Compound	Space group	Method	Result
orthorhombic Rb2NaInAs2	Ibam	r2SCAN+rVV10	V/N 31 Å³ per atom
Mn2GeO4	Pbam	r2SCAN+U	net spin moment 0.0 μB/atom